DFT results

Q: What does DFT (r2SCAN) give for Mg2CdHgTe4 in P3m1 (-1% biaxial strain in the (0001) plane)?
A: The lowest optical phonon at the zone centre (negative if imaginary) is 20.92 cm⁻¹.

Task: estimate the DFT (r2SCAN) result for MgSnO3 in R-3c.
Answer: lowest optical phonon at the zone centre (negative if imaginary) -217.7 cm⁻¹, mean electronic relative permittivity 3.716, long-wavelength refractive index (mean over directions) 1.928 and birefringence (extraordinary less ordinary index) 0.035

Task: estimate the PET-OMAD-S+D3(BJ) (machine-learned potential) result for Hg3Mg2S8Zn3 in P3m1.
Answer: lowest optical phonon at the zone centre (negative if imaginary) 14.82 cm⁻¹

Task: estimate the DFT (r2SCAN) result for CLa2N2O2 in P-3m1.
Answer: lowest optical phonon at the zone centre (negative if imaginary) 89.15 cm⁻¹, mean lattice thermal conductivity at 300 K 7.757 W/(m K), lattice thermal conductivity across the c axis at 300 K 9.263 W/(m K) and mean lattice thermal conductivity at 300 K with a single isotope of each element 7.758 W/(m K)

Task: estimate the DFT-PBEsol result for SrAlGaGe2 in I-4m2.
Answer: lowest optical phonon at the zone centre (negative if imaginary) 73.33 cm⁻¹

Q: What does DFT-PBEsol give for Sc2CrAuC in P4/mmm (at 4 GPa)?
A: The lowest optical phonon at the zone centre (negative if imaginary) is 98.30 cm⁻¹.

Q: What does DFT-PBEsol give for Au3Hg2In3Te8 in P-4 (cell parameters taken from Ag3Hg2In3Te8)?
A: The lowest optical phonon at the zone centre (negative if imaginary) is 16.09 cm⁻¹.

Task: estimate the DFT-PBEsol result for Ag2Au4CdZn in I4/mmm ([110] axis strained by +3%, remaining dimensions unchanged).
Answer: lowest optical phonon at the zone centre (negative if imaginary) 49.66 cm⁻¹

Q: What does hybrid DFT (HSE06) give for HfPt2Au in P4/mmm?
A: The lowest optical phonon at the zone centre (negative if imaginary) is 77.98 cm⁻¹.

Q: What does hybrid DFT (HSE06) give for InLaPd2 in R-3m?
A: The lowest optical phonon at the zone centre (negative if imaginary) is 75.75 cm⁻¹.

Q: What does PET-MAD-S 1.6 (machine-learned potential) give for Ag2MgSe4Sn in P-42m?
A: The lowest optical phonon at the zone centre (negative if imaginary) is 32.97 cm⁻¹.

Q: What does DFT-PBEsol give for CaMg3Se4 in Cm ([010] axis strained by -3.6%, remaining dimensions unchanged)?
A: The lowest optical phonon at the zone centre (negative if imaginary) is 22.36 cm⁻¹, the mean electronic relative permittivity is 4.665 and the long-wavelength refractive index (mean over directions) is 2.160.

Q: What does DFT-PBEsol give for FeN4 in P-1 (-3% biaxial strain in the (001) plane)?
A: The lowest optical phonon at the zone centre (negative if imaginary) is 346.8 cm⁻¹.

Q: What does DFT-PBEsol give for Pb2Se3TeZn2 in Pm?
A: The lowest optical phonon at the zone centre (negative if imaginary) is 30.57 cm⁻¹.

Task: estimate the DFT (r2SCAN) result for Eu4MgSe2Te3 in R3m.
Answer: lowest optical phonon at the zone centre (negative if imaginary) 36.06 cm⁻¹

Q: What does DFT-PBEsol give for L21 AlNbRu2?
A: The lowest optical phonon at the zone centre (negative if imaginary) is 202.0 cm⁻¹.

Task: estimate the hybrid DFT (HSE06) result for NiPTa in P6_3/mmc.
Answer: lowest optical phonon at the zone centre (negative if imaginary) 95.78 cm⁻¹

Q: What does MACE-MPA-0 (machine-learned potential) give for barium hexafluoroplumbate (BaPbF6) in R-3m?
A: The lowest optical phonon at the zone centre (negative if imaginary) is 24.53 cm⁻¹.

Q: What does DFT (r2SCAN) give for IrNb3Ni2 in P4/mmm?
A: The lowest optical phonon at the zone centre (negative if imaginary) is 79.63 cm⁻¹.

Q: What does PBE0 give for Cu2SSe3SiZn in Cm (under biaxial strain of +1.6% in the (001) plane, other dimensions fixed)?
A: The lowest optical phonon at the zone centre (negative if imaginary) is 69.85 cm⁻¹.

Task: estimate the SevenNet-0 (machine-learned potential) result for AlAs4Ga2In in Pmm2 ((100) biaxial strain, ε = +0.8%).
Answer: lowest optical phonon at the zone centre (negative if imaginary) 52.31 cm⁻¹

Q: What does DFT-PBEsol give for AgCdO4P in I-4?
A: The lowest optical phonon at the zone centre (negative if imaginary) is 46.22 cm⁻¹, the mean electronic relative permittivity is 3.287, the long-wavelength refractive index (mean over directions) is 1.813 and the birefringence (extraordinary less ordinary index) is -0.040.

Q: What does MACE-MPA-0 (machine-learned potential) give for BeCa3O4 in I-42m (remark: doubtful: it relaxed to a cell whose proportions differ from the given one's by over 8%)?
A: The lowest optical phonon at the zone centre (negative if imaginary) is 182.1 cm⁻¹.

Q: What does DFT (LDA) give for H2SO4 in C2/c (at 1.5 GPa)?
A: The lowest optical phonon at the zone centre (negative if imaginary) is 50.96 cm⁻¹.

Task: estimate the hybrid DFT (HSE06) result for Y2PdGe in Amm2.
Answer: lowest optical phonon at the zone centre (negative if imaginary) 91.54 cm⁻¹

Q: What does rVV10 give for Au2Br3Cl in Pm (at 2 gigapascals)?
A: The lowest optical phonon at the zone centre (negative if imaginary) is 24.75 cm⁻¹.

Task: estimate the PET-OMat-S (machine-learned potential) result for Cd5STe4 in I-4 (+3.38% shear deformation between [001] and [110]).
Answer: lowest optical phonon at the zone centre (negative if imaginary) 40.24 cm⁻¹

Q: What does DFT-PBEsol give for Al3Ni2 in Immm?
A: The lowest optical phonon at the zone centre (negative if imaginary) is 90.72 cm⁻¹.

Q: What does MACE-MPA-0 (machine-learned potential) give for Mg2O5Zn3 in R3m?
A: The lowest optical phonon at the zone centre (negative if imaginary) is 63.74 cm⁻¹.

Task: estimate the SevenNet-l3i5+D3(BJ) (machine-learned potential) result for Mg2Hg2Se3Te in P3m1 (+2% biaxial strain in the (0001) plane, other dimensions held).
Answer: lowest optical phonon at the zone centre (negative if imaginary) 20.23 cm⁻¹

Task: estimate the rVV10 result for SeTe7W4 in Cm ([001] axis strained uniaxially by -0.8%).
Answer: lowest optical phonon at the zone centre (negative if imaginary) 20.50 cm⁻¹

Task: estimate the DFT-PBEsol result for Au2HgS4Si in I-42m.
Answer: lowest optical phonon at the zone centre (negative if imaginary) -30.81 cm⁻¹